optB88-vdW//rev-vdW-DF2 predicts that the reaction SiCl2I2* → SiClI2* + Cl* on Si-terminated NbSi2(10-12) (remark: not checked against measurements) has a reaction energy at infinite separation of the adsorbed species of -1.35 eV.